Computed values

We ran RPBE on Si at the coincidence interface of Rh(111) with N-terminated TiN(111) (one solute atom per 1.00 nm², matched at 16:13 surface cells, rotated by 13.9°, TiN strained by -0.4% and -0.4%) (remark: the same calculation in r2SCAN missed its lab check; an idealized interface, with no sites tried inside the TiN) and found that its Δ(2γ_int) per solute atom in the Rice-Wang model, solute on the TiN fracture surface (negative = embrittling) is 0.06 eV.
We ran PBEsol on Sn substituting for Al at the (101)[010] symmetric tilt grain boundary in θ-CuAl2 (one solute atom per 0.92 nm²) (remark: not checked against measurements; a lower structure of the clean boundary exists) and found that its ΔW<sub>sep</sub> per solute atom (Rice-Wang), as-cleaved solute site, negative for embrittlement is -0.43 eV.
We ran r2SCAN+rVV10 on interstitial H at the coincidence interface of NiAl(110) with two sheets of graphene (one solute atom per 1.04 nm², matched at 9:20 surface cells, rotated by 30°, graphene strained by 0.8% and -1.2%) (remark: the same calculation in r2SCAN missed its lab check; an idealized interface, with no sites tried inside the graphene) and found that its change in ideal cleavage energy per impurity atom with the impurity staying on graphene (Rice–Wang, negative if weakening) is 1.98 eV and its change in the work of separation per area (solute on the graphene fracture surface) is 0.31 J/m².
When Nb at the Mo(110)/Ru(0001) coincidence interface (one solute atom per 1.05 nm², matched at 15:16 surface cells, rotated by 24.7°, Ru strained by 3% and 0.9%) is calculated with r²SCAN (remark: this method missed its lab check; an idealized interface, with no sites tried inside the Ru), the Rice-Wang change in work of separation per solute atom, solute on the Ru fracture surface (negative if embrittling) is 0.54 eV and the change in work of separation per area for cleavage that leaves the solute on ruthenium is 0.08 J m-2.